Computed values

With r2SCAN, we obtain for Cs$_2$RbPaF$_8$ (space group I$\bar{4}$m2, no. 119) a formation enthalpy of -3.63 eV atom⁻¹.

Calculations on Ta$_4$NbW$_5$ (space group P4/mmm, no. 123) with r2SCAN yield a formation enthalpy of -0.09 eV atom⁻¹.

With r2SCAN, we obtain for Tl$_2$CdZnF$_6$ (space group P4/mmm, no. 123) a formation enthalpy of -2.30 eV atom⁻¹.

Calculations on K$_4$RuH$_6$ (space group R$\bar{3}$c, no. 167) with r2SCAN yield a formation enthalpy of -0.29 eV atom⁻¹.

Calculations on Zr$_9$Ta$_4$Pt (space group P6$_3$/mmc, no. 194) with r2SCAN yield a formation enthalpy of -0.16 eV atom⁻¹.

With r2SCAN, we obtain for Rh6Zn5Sb (space group Immm) a formation enthalpy of -0.51 eV atom⁻¹.

Calculations on C$_3$H$_5$N$_3$O$_4$S (space group P$\bar{1}$, no. 2) with r2SCAN+rVV10 yield a formation enthalpy of -0.46 eV atom⁻¹.

With r2SCAN, we obtain for LaRuH$_5$ (space group Immm, no. 71) a formation enthalpy of -0.46 eV atom⁻¹.

With r2SCAN, we obtain for Zr$_5$CN$_4$ (space group I4/m, no. 87) a formation enthalpy of -1.78 eV atom⁻¹.

With r2SCAN, we obtain for BaLaPd$_2$In$_4$ (space group Amm2, no. 38) a formation enthalpy of -0.70 eV atom⁻¹.

Calculations on Pt$_2$RhGe (space group Fmmm, no. 69) with r2SCAN yield a formation enthalpy of -0.34 eV atom⁻¹.

Calculations on La$_2$RhAl (space group Amm2, no. 38) with r2SCAN yield a formation enthalpy of -0.59 eV atom⁻¹.

With r2SCAN, we obtain for Ca$_8$IrSn$_2$ (space group C2/m, no. 12) a formation enthalpy of -0.49 eV atom⁻¹.

Calculations on KVBr3 (space group P63/mmc) with r2SCAN+U+rVV10 yield a formation enthalpy of -1.51 eV atom⁻¹.

With r2SCAN+rVV10, we obtain for C$_9$H$_{10}$ClNO (space group P$\bar{1}$, no. 2) a formation enthalpy of -0.17 eV atom⁻¹.

With r2SCAN, we obtain for YPd$_6$Sb (space group P4/mmm, no. 123) a formation enthalpy of -0.61 eV atom⁻¹.